InGa3N4 (I-42m); r2SCAN+rVV10 (remark: doubtful: it includes the strain energy of another functional's geometry); formation energy: -0.54 eV per atom
Ti4CuGaN2 (P-6m2); PET-OMat-S (machine-learned potential); formation energy: -1.09 eV per atom
TaW2SnS8 (Cm), sheet, 1 ML; PET-MAD-S 1.6 (machine-learned potential) (remark: doubtful: it includes the strain energy of another functional's geometry); formation energy: -0.76 eV per atom
Cs2KRbTeSe5 (Cm); optPBE-vdW; formation energy: -0.90 eV per atom
SrIrBN (P4/nmm); MACE-MPA-0 (machine-learned potential); formation energy: -0.81 eV per atom
Fe3Co2Pt4 (C2/m); r2SCAN meta-GGA; formation energy: -0.26 eV per atom
WSi2C3 (Imm2); HSE06 hybrid DFT (remark: doubtful: it includes the strain energy of another functional's geometry); formation energy: 0.31 eV per atom
Ru5Pt3 (C2/m); DFT (PBEsol); formation energy: 0.05 eV per atom
W2MoSi5C8 (R3m); PET-OMAD-S (machine-learned potential); formation energy: 0.15 eV per atom
Al3GaP2As2 (P-1); PET-OMAD-S (machine-learned potential); formation energy: -0.23 eV per atom
SnO2 (Pnma); r2SCAN+D3(BJ); formation energy: -1.79 eV per atom [observed: SnO2 (rutile, P42/mnm): formation enthalpy -138.8 kcal/mol]
K6AsBi (P-6m2); optB88-vdW (remark: doubtful: it includes the strain energy of another functional's geometry); formation energy: -0.44 eV per atom
Zr5MoRh4 (P4/mmm); r2SCAN meta-GGA; formation energy: -0.68 eV per atom
Ag4CdGe2S7 (Cc); rev-vdW-DF2 (remark: doubtful: it includes the strain energy of another functional's geometry); formation energy: -0.34 eV per atom
Ti3Fe (Pm-3n); r2SCAN meta-GGA (remark: doubtful: the cell's symmetry or starting geometry may have kept it from a lower structure); formation energy: 0.12 eV per atom
Hf6ZrNbN8 (P3m1); OFR2 (remark: doubtful: it includes the strain energy of another functional's geometry); formation energy: -1.88 eV per atom